{"formula": "Fe₂Pd₈Sb", "sg": "C2/m", "xc": "DFT-r2SCAN", "shear modulus μ [GPa]": 46.8, "elastic modulus [GPa]": 128, "Poisson's ratio": 0.37, "density [g cm⁻³]": 10.9, "B [GPa]": 166, "universal elastic anisotropy (AU)": 1.1}